First-principles data

LDA predicts that a Sb-for-P substitution (Sb_P) (next to 3 Mn and 6 Ni) in MnNiP (space group P-62m, no. 189) (1 in 9) has a lattice constant a of 5.780 Å, a lattice constant c of 3.446 Å, a mean distance from the doped site to its 9 nearest neighbours of 2.426 Å and a change in volume per atom of 4.266 %.